Computed values

According to PBEsol, Hf0.5Zr0.5O2 (Pca2₁) doped with Ce at 18.8% of the cation sublattice (0 GPa, Hf13Zr13Ce6O64 quasirandom supercell, single configuration) (remark: not checked against measurements) has an average high-frequency dielectric constant ε∞ of 5.82.

At the LDA level, Gd-doped monoclinic HfO2 (P21/c) with Gd on 12.5% of cation sites and charge-compensating vacancies on 3.12% of O sites (0 GPa, Hf28Gd4O62 quasirandom supercell, single configuration) (remark: not checked against measurements) shows an average high-frequency dielectric constant ε∞ of 4.87.

At the LDA level, Pca2₁ Hf0.25Zr0.75O2 with 6.25% Ba on cation sites, compensated by vacancies on 3.12% of O sites (0 GPa, Zr23Hf7Ba2O62 quasirandom supercell, single configuration) (remark: not checked against measurements) shows an average high-frequency dielectric constant ε∞ of 5.35.

At the r2SCAN level, In,Nb-codoped polar orthorhombic ZrO2 (Pca2₁) with 3.12% In and 3.12% Nb on the cation sites (0 GPa, Zr30InNbO64 quasirandom supercell, single configuration) (remark: not checked against measurements) shows an average high-frequency dielectric constant ε∞ of 5.07.

According to r2SCAN, Sc,Ta-codoped polar orthorhombic HfO2 (Pca2₁) with 6.25% Sc and 6.25% Ta on the cation sites (0 GPa, Hf28Sc2Ta2O64 quasirandom supercell, single configuration) (remark: not checked against measurements) has an average high-frequency dielectric constant ε∞ of 4.77.

At the LDA level, Sn-doped monoclinic ZrO2 (P21/c) with 37.5% of cation sites substituted (0 GPa, Zr20Sn12O64 quasirandom supercell, single configuration) (remark: not checked against measurements; the monoclinic phase is strongly distorted) shows an average high-frequency dielectric constant ε∞ of 5.08.

According to r2SCAN+rVV10, tetragonal (P42/nmc) Hf0.5Zr0.5O2 with Ce on 6.25% of the cation sites (clamped to the polar phase's (111) plane at 0% biaxial strain, in its own lowest orientation, one quasi-random Hf15Zr15Ce2O64 cell) (remark: not checked against measurements) has an average high-frequency dielectric constant ε∞ of 5.07.

According to r2SCAN+rVV10, tetragonal HfO2 (P42/nmc) (-2% biaxial strain relative to the polar phase's (101) plane, lowest-energy orientation for this phase) (remark: not checked against measurements) has an average high-frequency dielectric constant ε∞ of 4.76.

According to HSE06, Pca2₁ ZrO2 with 18.8% Lu on cation sites, compensated by vacancies on 4.69% of O sites (0 GPa, Zr26Lu6O61 quasirandom supercell, single configuration) (remark: not checked against measurements; the polar phase is strongly distorted) has an average high-frequency dielectric constant ε∞ of 4.46.

At the PBEsol level, tetragonal ZrO2 (P42/nmc) (-3% biaxial strain relative to the polar phase's (111) plane, lowest-energy orientation for this phase) (remark: not checked against measurements; the tetragonal cell is distorted, and is tetragonal only on average) shows an average high-frequency dielectric constant ε∞ of 5.26.

At the PBEsol level, tetragonal (P42/nmc) ZrO2 with Sc on 3.12% of the cation sites and Ta on 3.12% of the cation sites (stress-free, one quasi-random Zr30ScTaO64 cell) (remark: not checked against measurements) shows an average high-frequency dielectric constant ε∞ of 5.59.

At the PBEsol level, Er-doped monoclinic ZrO2 (P21/c) with Er on 18.8% of cation sites and charge-compensating vacancies on 4.69% of O sites (0 GPa, Zr26Er6O61 quasirandom supercell, single configuration) (remark: not checked against measurements) shows an average high-frequency dielectric constant ε∞ of 5.02.